First-principles data

1. bare tetragonal SrTiO3(001), SrO-ended, ordered monolayer of the alcohol C12H26O (R-OH → RO* + H*, R = dodecyl, H* on a surface anion), 3.3 molecules per nm², 1 per cell: optB88-vdW on rev-vdW-DF2 geometries (remark: this kind of calculation missed its lab check; such changes were mostly too negative) work function change upon coating (vacuum level shift, no band bending) 1.25 eV
2. a bilayer of H-WSeTe (Se-W-Te from the bottom) in AbA CaC stacking, sites lettered from the bottom, anions in capitals: optB86b-vdW (remark: not checked against measurements) vacuum-aligned VBM (upper-side vacuum) -4.143 eV, CB edge position vs. top vacuum level -3.352 eV
3. a-In-Zn-O (In:Zn = 5:1) containing an O_i defect, at a site where it rests at charge 0 as a peroxide ion, with O bonded to In at 2.26 Å, In at 2.33 Å, and O bonded to Zn at 2.06 Å, In at 2.29 Å, In at 2.36 Å, Fermi level at the conduction band minimum, against ½O2: DD-PBE0 (remark: a learned potential made the glass; not checked against measurements, and a related check on crystals missed; one site in one model; includes a lasting rearrangement of the glass) defect formation energy, q = -2 -1.19 eV
4. H interstitial at the Σ5 (310)[001] symmetric tilt GB in fcc Cu, one H atom per 0.20 nm² of boundary, pulled along its normal at 0 K with the lateral lattice held, 40-site bicrystal 3.6 Å across at its narrowest with boundaries 12 Å apart, strain counted from the clean bicrystal's length, tension positive: r2SCAN meta-GGA normal stress at 14.25% strain 14.2 GPa, normal stress at 15% strain 12.4 GPa, normal stress at 18% strain 11.6 GPa
5. amorphous indium gallium zinc oxide with an atomic ratio of In:Ga:Zn = 3:2:1, H atom (neighbours In at 1.89 Å (which has 5 O), In at 1.95 Å (5 O); nearest O at 2.60 and 2.69 Å) at an O vacancy holding one H (charge -1; as H on metal; the missing O was bonded to 2 In and 1 Ga; nearest metals In at 1.9 Å, In at 2.1 Å, Ga at 2.4 Å, Ga at 3.3 Å and Ga at 3.4 Å): LAK on r²SCAN geometries (remark: such values missed their lab check, which had only other elements; a learned potential made the glass; it may ionize in a larger cell; metals trap two of the electrons, and in HSE06 such forms are almost never as stable as charge +1) NQCC C_Q for ²H 0.063 MHz, quadrupolar asymmetry parameter ηQ 0.15
6. AlH3(N(CH3)3) adsorbed on Ir(111) precovered with 6.8 Cl per nm², 1.03 nm² cell: r²SCAN+rVV10//rev-vdW-DF2 (remark: the same calculation in rev-vdW-DF2 missed its lab check on clean surfaces; an adsorbed state may be short-lived; it may split as it lands) adsorption energy E_ads (negative = bound) -5.48 eV
7. Cd-doped GaAlAs2 (P-4m2, 1.4×10²¹ cm⁻³, 12.5% of Ga sites substituted), ordered alloy, periodic array of neutral dopants, at the undoped r2SCAN lattice, no spin-orbit coupling: HSE06 on r²SCAN geometries (remark: not checked against measurements) doping-induced shift of the lowest VBM-derived level -0.697 eV, spectral weight of the lowest VBM-derived level 8 %, energy shift upon doping of the second-lowest component of the split valence band maximum 0.177 eV, share of the valence-band-edge spectral weight in the second-lowest split level 91 %
8. isolated Fe atom adsorbed at the B-type ledge of Pd(111) (triangular microfacet geometry): transition-state theory on RPBE with PBEsol's prefactor (remark: the same calculation in r2SCAN+rVV10 missed its lab check on barriers; the adatom is metastable, as it's lower once it enters or rearranges the surface; the slab's magnetism may be an artefact; the prefactor is assumed, and may be tenfold off; only a scale, as the barrier is under 3 kT) kex,down per path (T = 25 °C) 2.2e+11 s⁻¹, kex,down per path (T = 100 °C) 3.8e+11 s⁻¹, kex,down per path (T = 250 °C) 7e+11 s⁻¹, kex,down per path (T = 400 °C) 9.7e+11 s⁻¹